{"compound": "bare amorphous InGaZnO4 substrate", "system": "F atom (bonded to Xe, and to Ga of the surface) of intact adsorbed XeF2, coverage 0.86 per nm²", "method": "HSE06 ΔSCF on r²SCAN+rVV10 geometries", "remark": "its lab check passed, but had no case like this; one small patch, and a learned potential made the glass; at best metastable, as a reacted form is lower; less sure, as electrons probably drifted into a level that the hole pulls down", "binding energy E_b of the fluorine 1s level with respect to the vacuum level of the surface without adsorbates (calibrated to one measured line) [eV]": 691.33}
{"compound": "hydroxylated α-cristobalite SiO2(101) (4.9 OH/nm², single silanols)", "system": "etch step (*O)2HfF2 + HF(g) → (*O)HfF3 + *OH (HF breaking the Hf-O back bond; once the site has reacted with 1 HF; Hf in place of the reacting Si atom; the site also has a dative bond to *OH), 1.63 nm² cell", "method": "r²SCAN+rVV10", "ZPE(adsorbed reactant state) − ZPE(separated reactants) [eV]": 0.08, "change in zero-point energy from the separated reactants to the product [eV]": 0.10}
{"compound": "pristine W(110)", "system": "reaction MoOF4 → MoF4* + O* at a full inhibitor layer of acetic acid (bound by AcOH → C2H3O2* + ½ H2; 7.4 per nm²), less one molecule per cell,, 1.48 nm² cell, gas at 10 Pa", "method": "transition-state theory on rev-vdW-DF2//r²SCAN+rVV10", "remark": "not checked against measurements; the inhibitors move aside, over an unknown barrier; with estimated vibrations", "k_B T² d ln k/dT for the reaction from the adsorbed state at 400 °C [eV]": 0.08, "log10[k(400 °C)/s⁻¹] for the adsorbed precursor state reacting": 12.7, "log10(k_rev/s⁻¹) at 400 °C": 9.5, "log10 of the site-normalized forward reaction rate in s⁻¹ at 400 °C, treating the reaction as irreversible": 4.1}
{"compound": "N vacancy close to the interface between SiO2 and the underlying Si3N4", "system": "0.3 Å into the amorphous Si3N4 from interface 2, at a site bonded to 3 Si", "method": "HSE", "remark": "one site in one model; shallow levels aren't counted", "most stable defect charge state with the Fermi energy at the amorphous Si3N4 valence-band edge [e]": 1, "equilibrium defect charge in the n-type limit, E_F = E_C of amorphous Si3N4 [e]": -1}
{"compound": "clean Ge(100)-p(2×2) surface with buckled dimers", "system": "etch step Br2(g) → 2 Br (each on 1 Ge) (Br2 breaking its Br-Br bond), 1.28 nm² cell", "method": "r²SCAN+rVV10", "remark": "its k-points omit Γ, so the gap may be too wide", "slab HOMO energy vs. vacuum before the reaction step [eV]": -4.99, "LUMO level of the slab before the etch step (E_vac = 0) [eV]": -4.58}
{"compound": "GaAs", "system": "H_i–O_As, charge +2", "method": "r²SCAN", "remark": "such values missed their lab check; one k-point can split like atoms by about 0.3 eV", "initial-state contribution to the As 3d XPS binding-energy shift from the pristine crystal, averaged over 2 atoms 3.3 Å from the defect centre [eV]": 0.40, "initial-state shift in As 3d core-electron binding energy (ΔCEBE) from its perfect-crystal value, for a single atom 3.4 Å from the defect center [eV]": 0.65, "As 3d BE(defective) − BE(pristine), initial state only, 2-atom mean for the lower-valued of 2 kinds of site at 4.0 Å from the defect centre [eV]": 0.43, "initial-state As 3d core-level binding energy shift relative to the pristine crystal, averaged over 2 atoms at 4.0 Å from the defect center (higher value of 2 inequivalent site types at that distance) [eV]": 0.49, "initial-state contribution to the As 3d XPS binding-energy shift from the pristine crystal, averaged over 2 atoms 4.3 Å from the defect centre [eV]": 0.59, "initial-state shift in As 3d core-electron binding energy (ΔCEBE) from its perfect-crystal value, for a single atom 4.8 Å from the defect center [eV]": 0.58}
{"compound": "SiMe3(OH) adsorbed on Si(100)-(2×1), with one Cl on each dimer atom", "system": "coverage 0.85 per nm², intact", "method": "HSE06-D3//r²SCAN+rVV10", "remark": "not checked against measurements", "adsorption energy (negative if bound) [eV]": -0.35}
{"compound": "IrSi", "space_group": "Pnma", "system": "(011) surface, outer planes as cut: Si2/Ir2/Ir2/Si2 at depths of 0.0/0.8/1.1/1.8 Å, axes: 5.6 × 3.3 × 6.3 Å", "method": "RPBE//rev-vdW-DF2", "remark": "not checked against measurements", "surface energy per unit area [J/m2]": 1.38}